Calculated properties

a cobalt disilicide (110)/praseodymium oxybromide (001) stack was studied in r2SCAN+rVV10, where its shortest nearest-neighbor distance across the interface equals 3.00 Å and its interface dipole equals 0.403 eV.
Within r2SCAN+rVV10, a WSi₂N₄/ZnPS₃ heterobilayer is found to have an interlayer binding energy of 17.3 meV/Å^2, an interfacial distance of 3.38 Å and an interface dipole of -0.0688 eV.
a palladium contact to germanium(111) was studied in r2SCAN with HSE06 band edges, where its Schottky barrier Φ_n equals 0.596 eV and its Schottky barrier Φ_p equals 0.0564 eV. In experiments on Pd on Ge, the Schottky barrier for electrons is 0.463 eV (single crystal, (111) face, 2.5e+15 carriers per cm³, 298 K, Sb-doped n-type, mean of Gaussian distribution over contacts, C-V).
Within r2SCAN+rVV10, a HfGeTe₄(010)/zinc selenide (110) stack is found to have a work of separation W_sep of 0.290 J/m², a shortest nearest-neighbor distance across the interface of 3.04 Å and an interface dipole of -0.513 eV.